DFT results

sX-LDA gives Ga4PAsSb2 (Amm2) a calculated E_g (direct) of 0.342 eV and a median optical transition energy of 3.774 eV.
r2SCAN predicts that tetragonal Ag8Cd (I4/mmm) has a mean atomic volume of 18 Å³/atom.
v2-sregTM predicts that triclinic MgGaF5 (P-1) has an electron effective mass m* of 0.61 mₑ.
WC gives a 2D form of WMoS3Se (in-plane uniaxial ε = -1%, ⊥ shortest lattice translation) (remark: doubtful) an E_vac − E_VBM of 5.9 eV.